Simulation summary

Compound  Space group  Case  Method  Result
BaCoPtP2  I-4m2  on the lattice of BaCoNiP2  DFT (PBEsol)  lowest optical phonon at the zone centre (negative if imaginary) 95.04 cm⁻¹
Sn3Pb7  C2/m  -  DFT (PBEsol)  lowest optical phonon at the zone centre (negative if imaginary) 23.95 cm⁻¹
RbLiZnF6  P312  -0.75% uniaxial strain along [0001]  DFT-LDA  lowest optical phonon at the zone centre (negative if imaginary) -39.14 cm⁻¹
ZnLiCsTe2  I-4m2  -  DFT (PBEsol)  lowest optical phonon at the zone centre (negative if imaginary) 54.52 cm⁻¹; mean electronic relative permittivity 6.302; mean lattice thermal conductivity at 300 K 1.327 W/(m K); lattice thermal conductivity across the c axis at 300 K 1.579 W/(m K); lattice thermal conductivity along the c axis at 300 K 0.823 W/(m K); mean lattice thermal conductivity at 300 K with a single isotope of each element 1.351 W/(m K)
K2RbCsOI2  I4mm  -  DFT-LDA  lowest optical phonon at the zone centre (negative if imaginary) 35.73 cm⁻¹
ZnGeP2 (zinc germanium diphosphide)  P-4m2  biaxially strained by +2% in the (001) plane  DFT (PBEsol)  lowest optical phonon at the zone centre (negative if imaginary) 90.69 cm⁻¹
AuPdAgMg  Pmmm  -  DFT (PBEsol)  lowest optical phonon at the zone centre (negative if imaginary) 104.7 cm⁻¹; electron-phonon coupling constant λ 0.105; electrons' mean free path at 300 K 42.38 nm
Sc2GeSe  R-3m  +2.25% [0001]/[1-100] shear strain  SevenNet-l3i5 (machine-learned potential)  lowest optical phonon at the zone centre (negative if imaginary) 105.0 cm⁻¹
ZnSr2Te2F2  P-4m2  biaxially strained by +1.2% in the (100) plane  r2SCAN meta-GGA  lowest optical phonon at the zone centre (negative if imaginary) 62.64 cm⁻¹; mean electronic relative permittivity 5.137; long-wavelength refractive index (mean over directions) 2.267
Cd4SrO5  I4/m  -  WC  lowest optical phonon at the zone centre (negative if imaginary) 115.3 cm⁻¹
ZnMgLi2H6  R3  -  DFT (PBEsol)  lowest optical phonon at the zone centre (negative if imaginary) 143.8 cm⁻¹; mean electronic relative permittivity 5.118; long-wavelength refractive index (mean over directions) 2.262; birefringence (extraordinary less ordinary index) 0.039
NbTaMoC3  P4mm  -  DFT (PBEsol)  lowest optical phonon at the zone centre (negative if imaginary) 68.83 cm⁻¹
ZrLaSi3  P63/mmc  -  PET-OMAD-S (machine-learned potential)  lowest optical phonon at the zone centre (negative if imaginary) 76.19 cm⁻¹
MnGa2S2Se2  P1  -  HSE06 hybrid DFT  lowest optical phonon at the zone centre (negative if imaginary) 85.19 cm⁻¹
zinc blende SiGe  F-43m  biaxially strained by +2.4% in the (111) plane  r2SCAN meta-GGA  lowest optical phonon at the zone centre (negative if imaginary) 393.9 cm⁻¹; mean lattice thermal conductivity at 300 K 105.0 W/(m K); lattice thermal conductivity across the c axis at 300 K 102.7 W/(m K); lattice thermal conductivity along the c axis at 300 K 109.6 W/(m K); mean lattice thermal conductivity at 300 K with a single isotope of each element 159.1 W/(m K)
VGaRu2  P4/mmm  -  SevenNet-l3i5 (machine-learned potential)  lowest optical phonon at the zone centre (negative if imaginary) -50.17 cm⁻¹